First-principles data

## SnGaInAu3 in P21/m, neutral Sn vacancy, 24-site supercell, all Δμ = 0 relative to the elemental phases
DFT-r2SCAN results
ΔE_f: 0.7 eV

## Al3Ir4Fe in P4/mmm, neutral Ir vacancy, 32-site supercell, all Δμ = 0 relative to the elemental phases
DFT-r2SCAN results
ΔE_f: 1.1 eV

## Al2RuHf6 in P-62m, neutral Ru-on-Al antisite defect, 27-site supercell, all Δμ = 0 relative to the elemental phases
AM05 results
remark: doubtful: it includes the strain energy of another functional's geometry
ΔE_f: 0.8 eV

## Ga7As5Sb2 in Imm2, neutral Sb-on-As antisite defect (site 3 of 3), 28-site supercell, all Δμ = 0 relative to the elemental phases
MS1 results
remark: doubtful: it includes the strain energy of another functional's geometry
ΔE_f: 0.5 eV

## In3YN4 in Pm-3m, neutral Y vacancy, 32-site supercell, all Δμ = 0 relative to the elemental phases
DFT-PBEsol results
ΔE_f: 9.6 eV

## La6Rh2CoAu in R3, neutral La vacancy (site 1 of 2), 30-atom cell, from the pure elements
optB86b-vdW results
remark: doubtful: it includes the strain energy of another functional's geometry
ΔE_f: 1.4 eV

## RhNbP in Pnma, neutral O interstitial, 24-site supercell, all Δμ = 0 relative to the elemental phases
optPBE-vdW results
remark: doubtful: it includes the strain energy of another functional's geometry
ΔE_f: -0.2 eV

## Zn3AuHf4 in Pmm2, neutral Hf-on-Zn antisite defect (site 1 of 3), 32-site supercell, all Δμ = 0 relative to the elemental phases
DFT-PBEsol results
ΔE_f: 1.3 eV

## CaNi4Al8 in C2/m, neutral Al vacancy (14-fold site), 26-atom cell, from the pure elements
DFT-r2SCAN results
ΔE_f: 1.9 eV

## Mg2ScSbO6 in R3, neutral Sb-on-Mg antisite (site 2 of 2), 40-atom cell, from the pure elements
DFT-r2SCAN results
ΔE_f: 7.8 eV

## Rh8CaSr3 in Cm, neutral Rh vacancy (site 2 of 4), 36-site supercell, all Δμ = 0 relative to the elemental phases
DFT-PBEsol results
ΔE_f: 1.1 eV

## RuIrNi2Al4 in R-3m, neutral Al-on-Ir antisite, 32-atom cell, from the pure elements
DFT-HSE06 results
remark: doubtful: it includes the strain energy of another functional's geometry
ΔE_f: 2.7 eV

## potassium calcium chloride in Cmcm, neutral Ca vacancy, 30-site supercell, all Δμ = 0 relative to the elemental phases
SevenNet-l3i5 (machine-learned potential) results
remark: doubtful: the cell, or its vacuum, may be too small for this result
ΔE_f: 8.1 eV

## Zr5Sb3 in P63/mcm, neutral Sb-on-Zr antisite defect (8-fold site), Sb-rich limit, 48-atom supercell
AM05 results
remark: doubtful: it includes the strain energy of another functional's geometry
ΔE_f: 1.0 eV

## V2LaSi2C in P4/mmm, neutral vanadium vacancy, 24-site supercell, all Δμ = 0 relative to the elemental phases
optB86b-vdW results
remark: doubtful: it includes the strain energy of another functional's geometry
ΔE_f: 3.8 eV

## GaIn5P3As3 in Pm, neutral In vacancy (site 4 of 5), 24-site supercell, all Δμ = 0 relative to the elemental phases
DFT (LDA) results
remark: doubtful: it includes the strain energy of another functional's geometry
ΔE_f: 4.0 eV